DFT results

r2SCAN predicts that Ba3ZrSn2O9 (P-3m1) (remark: without LO-TO splitting) has a highest zone-center phonon of 775 cm⁻¹.
PET-MAD-S 1.6 (machine-learned potential) predicts that K2HgSnSe4 (I-42m) (+3% biaxial strain in the (001) plane) (remark: without LO-TO splitting) has a highest zone-center phonon of 231 cm⁻¹.
PBEsol predicts that Cs4OCl2 (I4/mmm) (remark: without LO-TO splitting) has a highest zone-center phonon of 205 cm⁻¹.
PBEsol predicts that Mg2Pt3As (R-3m) (on the lattice of Mg2Ni3As) (remark: without LO-TO splitting) has a highest zone-center phonon of 448 cm⁻¹.
HSEsol predicts that CuSnSb (P3m1) (remark: without LO-TO splitting) has a highest zone-center phonon of 196 cm⁻¹.
r2SCAN predicts that In6GaP7 (R3m) (remark: without LO-TO splitting) has a highest zone-center phonon of 363 cm⁻¹.
PBEsol gives RhPt2Zn3 (P4/mmm) (remark: without LO-TO splitting) a highest zone-center phonon of 229 cm⁻¹.
HSE12s+SOC gives Ba3SnS4 (Pmm2) (remark: without LO-TO splitting) a highest zone-center phonon of 248 cm⁻¹.
PET-OMAD-S (machine-learned potential) gives HfFeGa5 (P4/mmm) (-3.6% uniaxial strain along [100]) (remark: without LO-TO splitting) a highest zone-center phonon of 331 cm⁻¹.
PBEsol gives In3Ga3As2Sb4 (P3m1) (on the lattice of In3Al3As2Sb4) (remark: without LO-TO splitting) a highest zone-center phonon of 239 cm⁻¹.
PBEsol predicts that BaPdS2O6 (C2/c) (on the lattice of BaPdSe2O6) (remark: without LO-TO splitting) has a highest zone-center phonon of 992 cm⁻¹.
r2SCAN gives Mg3CdZn4Te8 (P3m1) (remark: without LO-TO splitting) a highest zone-center phonon of 292 cm⁻¹.
r2SCAN predicts that Mo4W5 (P-3m1) (remark: without LO-TO splitting) has a highest zone-center phonon of 257 cm⁻¹.
LDA predicts that ZrTiAg (I4mm) (remark: without LO-TO splitting) has a highest zone-center phonon of 257 cm⁻¹.
r2SCAN+rVV10 predicts that NiO2F2 (P-1) (remark: without LO-TO splitting) has a highest zone-center phonon of 1251 cm⁻¹.
HSE06 gives WPd2Ag (P4/mmm) (+1.5% biaxial strain in the (001) plane, other dimensions held) (remark: without LO-TO splitting) a highest zone-center phonon of 205 cm⁻¹.
r2SCAN gives TiRuFeGe (F-43m) (+1.5% uniaxial strain along [001]) (remark: without LO-TO splitting) a highest zone-center phonon of 274 cm⁻¹.
r2SCAN predicts that Cd5SSe2Te2 (R3m) (remark: without LO-TO splitting) has a highest zone-center phonon of 213 cm⁻¹.
PBEsol predicts that BaAl2O4 (Ama2) (remark: without LO-TO splitting) has a highest zone-center phonon of 920 cm⁻¹.
PBEsol predicts that Ba3GeSe5 (I4/mcm) (remark: without LO-TO splitting) has a highest zone-center phonon of 296 cm⁻¹.
r2SCAN predicts that Cr2Fe (P-3m1) (at 2.5 GPa) (remark: doubtful; without LO-TO splitting) has a highest zone-center phonon of 294 cm⁻¹.
HSE06 predicts that CsKSbF6 (P3m1) (remark: without LO-TO splitting) has a highest zone-center phonon of 505 cm⁻¹.
PET-MAD-S 1.6 (machine-learned potential) gives CdHg3ZnSe5 (Imm2) (at 2 GPa) (remark: without LO-TO splitting) a highest zone-center phonon of 209 cm⁻¹.
r2SCAN+D3(BJ)-ATM gives BaBiBO4 (C2/m) (remark: without LO-TO splitting) a highest zone-center phonon of 1293 cm⁻¹.